First-principles data

We ran OFR2 on GaP in I4mm and found that its electronic density of states near the Fermi level (within about 0.2 eV) is 0.361 states/eV per atom and its mean Fermi speed is 8.222 10⁵ m/s.